First-principles data

compound  symmetry  functional  remark  P K-edge XANES first-peak cross section (BSE) [Mb]
SrP  P-62m  the Bethe-Salpeter equation for an X-ray absorption spectrum (on r2SCAN's bands)  at one of P's 2 sites  0.21
IrP3O9  P-1  the Bethe-Salpeter equation for an X-ray absorption spectrum (on r2SCAN's bands)  -  0.86
BeP2  C2/c  the Bethe-Salpeter equation for an X-ray absorption spectrum (on r2SCAN's bands)  at one of P's 5 sites  0.30
Li2KP  Pmmn  the Bethe-Salpeter equation for an X-ray absorption spectrum (on r2SCAN's bands)  -  0.19